Calculations on strontium zinc oxysulfide (Pbca) with DFT-r2SCAN yield a calculated band gap of 3.07 eV. With r²SCAN+rVV10, we obtain for B1 lanthanum monosulphide a plasma frequency of 5.98 eV, a rms Fermi velocity of 7.71 ×10⁵ m/s and a resistivity times mean free path of 11.3 ×10⁻¹⁶ Ω m². With DFT-r2SCAN, we obtain for MgTiZn2 (P4/mmm) an electrons per atom (filled shells, Ti 3d) of 3.3, a band centre from the Fermi level (filled shells, Ti 3d) of -1.59 eV, an electrons per atom (filled shells, Zn 3d) of 10 and a band centre from the Fermi level (filled shells, Zn 3d) of -7.55 eV. Calculations on the Ti-Nb-Sn compound Ti<sub>5</sub>NbSn<sub>2</sub> (P-4m2) with DFT-r2SCAN yield an interband ε2 (0.5 eV) of 66, an interband ε2 (0.75 eV) of 48, an interband ε2 (1 eV) of 39, an interband ε2 (1.25 eV) of 33, an interband ε2 (1.5 eV) of 28 and an interband ε2 (2 eV) of 22. Calculations on the Sc-Mg-Al compound Sc<sub>2</sub>MgAl (P4/mmm) with DFT-r2SCAN yield a formation energy of -0.26 eV per atom. Calculations on the potassium strontium chloride K<sub>4</sub>SrCl<sub>6</sub> (R-3c) with r²SCAN+rVV10 yield an electron mass (in the ab plane) of 0.47 m_e and an electron mass (along c) of 0.44 m_e. With DFT-r2SCAN, we obtain for TiRuAl (Cmcm) a plasma frequency of 3.59 eV, a rms Fermi velocity of 3.53 ×10⁵ m/s, a resistivity times mean free path of 14.5 ×10⁻¹⁶ Ω m², a lowest plasma frequency of 2.86 eV, a highest plasma frequency of 4.16 eV and a resistivity times mean free path along best axis of 11.8 ×10⁻¹⁶ Ω m². With DFT-r2SCAN, we obtain for the titanium manganese germanide TiMn<sub>6</sub>Ge<sub>6</sub> (P6/mmm) a plasma frequency of 2.97 eV, a rms Fermi velocity of 3.94 ×10⁵ m/s, a resistivity times mean free path of 24.4 ×10⁻¹⁶ Ω m², a lowest plasma frequency of 2.46 eV, a highest plasma frequency of 3.79 eV and a resistivity times mean free path along best axis of 17.0 ×10⁻¹⁶ Ω m². Calculations on orthorhombic K2PdPtO4 (Amm2, #38) with DFT-r2SCAN yield a nearest neighbours (Pt–O) of 1.95 Å, a nearest neighbours (Pd–O) of 1.98 Å and a nearest neighbours (K–O) of 2.66 Å. Calculations on WCoPt2 (I4/mmm) with DFT-r2SCAN yield a largest spin moment within a sphere of 1.72 μB. Calculations on Na<sub>2</sub>Cu<sub>2</sub>(P<sub>2</sub>O<sub>7</sub>)F<sub>2</sub> (C2/c) with DFT-r2SCAN yield a calculated band gap of 1.68 eV. With DFT-r2SCAN, we obtain for the Pd-Cu-Au compound Pd<sub>2</sub>Cu<sub>4</sub>Au<sub>3</sub> (C2/m) (remark: metallic, and in good metals electrons carry most of the heat) a bulk over shear modulus of 4.66, a longitudinal sound speed of 3.94 km/s, a transverse sound speed of 1.61 km/s, a mean sound speed of 1.82 km/s, a Debye temperature of 223 K and a minimum lattice thermal conductivity of 0.67 W/(m K). With DFT-r2SCAN, we obtain for the zirconium arsenide Zr<sub>2</sub>As (P-62m) a plasma frequency of 2.34 eV, a rms Fermi velocity of 2.46 ×10⁵ m/s, a resistivity times mean free path of 25.6 ×10⁻¹⁶ Ω m², a lowest plasma frequency of 2.03 eV, a highest plasma frequency of 2.47 eV and a resistivity times mean free path along best axis of 23.4 ×10⁻¹⁶ Ω m². Calculations on Au4In3Sb (Pmm2) with DFT-r2SCAN yield an absorption of a small sphere in water (400 to 700 nm) of 9.5 μm²/μm³ and an absorption of a small sphere in water (700 to 1350 nm) of 2.0 μm²/μm³. Calculations on the hafnium zinc tin nitride Hf<sub>4</sub>ZnSnN<sub>2</sub> (P-6m2) with DFT-r2SCAN yield an electrons per atom (filled shells, Hf 5d) of 2.9, a band centre from the Fermi level (filled shells, Hf 5d) of -3.14 eV, an electrons per atom (filled shells, Zn 3d) of 9.9, a band centre from the Fermi level (filled shells, Zn 3d) of -7.09 eV, an electrons per atom (filled shells, Sn 5s) of 1.3 and a band centre from the Fermi level (filled shells, Sn 5s) of -8.21 eV. Calculations on the Sc-Zr-Cu compound ScZr<sub>2</sub>Cu (I4/mmm) with DFT-r2SCAN yield a quadrupole coupling size (Cu) of 11.6 MHz and a highest NQR line (Cu) of 5.78 MHz.